Calculated properties

When the point defect S_Cl in Ba(NO₃)Cl [Pnma, #62] is calculated with HSE06, the transition level above valence band (0/-1) is 2.77 eV and the transition level below conduction band (0/-1) is 2.13 eV. We ran HSE06 on the point defect F_S in ordered Cd₀.₇₅Zn₀.₂₅S [P4̄3m, #215] (remark: further charges may be stable) and found that its transition level above valence band (+1/-1) is 2.28 eV and its transition level below conduction band (+1/-1) is 0.05 eV. When the point defect Vac_Cd in Cd₃Te₂Se [Cc, #9] (site 4a at 0.02 0.42 0.02) is calculated with r2SCAN+rVV10 with HSE06 band edges, the transition level above valence band (+2/0) is 0.13 eV, the transition level below conduction band (+2/0) is 1.34 eV, the transition level above valence band (-1/-2) is 0.83 eV and the transition level below conduction band (-1/-2) is 0.64 eV. We ran HSE06 on the point defect N_O in ordered Cd₀.₂Zn₀.₈O [I4̄m2, #119] (site 4f at 0 0.5 0.06) and found that its transition level above valence band (0/-1) is 1.57 eV and its transition level below conduction band (0/-1) is 0.32 eV.